Task: estimate the rev-vdW-DF2 result for Ir(hfac)(CO)2 adsorbed on Ir(211) precovered with 5.5 CH3 per nm² (1.82 nm² cell, hfac: hexafluoroacetylacetonate).
Answer: Ir-O bond length within the adsorbate 2.19 Å and longest C-F bond length within the adsorbate 1.36 Å